formula  space group  case  functional  remark  result
Al₃Tb₂Ge₄  Cmce  -  PBEsol  -  formation energy -0.5 eV/atom
Ga₃RhSc  Pm3̄m  -  r2SCAN  -  volume 16 Å³/atom
Mg6Ni16Ge7  Fm-3m  (111) surface, no spin  r2SCAN  -  surface energy 1.6 J/m2
MgCrF6  R-3  -  r2SCAN  -  magnetic moment 0.2 μB/atom
Zr3HgO  Cmcm  -  r²SCAN+rVV10  -  formation energy -1.3 eV/atom
Na3InS3  C2/c  -  HSE06 with spin-orbit coupling where it matters, averaged at 300 K, over all directions  -  mean hole mass in HSE06 2.48 mₑ
La2N2S  C2/c  -  r²SCAN+rVV10  -  shear modulus 57 GPa; Young's modulus 143 GPa
double perovskite NbLa₂LiO₆  -  no spin  r²SCAN+U  -  density 6.10 g/cm³
Pb₂TlCa  P4₂/mmc  -  Meep, on r²SCAN  -  wire-grid extinction ratio at 365 nm 17.3 dB; wire-grid transmittance at 365 nm 65 %
(120) Ta₅Sb₄ surface  I4/m  -  r2SCAN  perhaps lowered by a distortion  surface energy 1.0 J/m2
KAu3In4  C2/m  -  r2SCAN  -  formation energy -0.3 eV/atom
NbO(AsO4)  P4/n  temperature: 300  Boltzmann equation in PET-MAD, on a structure that the potential relaxed and DFT didn't  -  share of the lattice thermal conductivity that is tunnelling between modes at 300 K by the Boltzmann equation in a learned potential 3.10 %; share of the heat-carrying phonons' scattering that is by four-phonon collisions at 300 K by the Boltzmann equation in a learned potential 5.3 %; free path beyond which half of the heat is carried at 300 K by the Boltzmann equation in a learned potential 36.0 nm; lattice thermal conductivity along a at 300 K by the Boltzmann equation in a learned potential 10.97 W/(m K); lattice thermal conductivity along b at 300 K by the Boltzmann equation in a learned potential 10.97 W/(m K); lattice thermal conductivity along c at 300 K by the Boltzmann equation in a learned potential 6.61 W/(m K)
Cr₂SiO₄ (chromous orthosilicate)  Fddd  (001) slab  r2SCAN  -  surface energy 1.1 J/m2
TaMgLaCaO₆  Pc  -  r2SCAN  -  volume 12 Å³/atom
Sc3MoN4  I-43m  -  HSE06  -  calculated least direct gap 1.58 eV
Ba2CdAs2  Cmc21  -  HSE06  -  calculated least direct gap 1.02 eV; calculated band gap with spin-orbit coupling 0.97 eV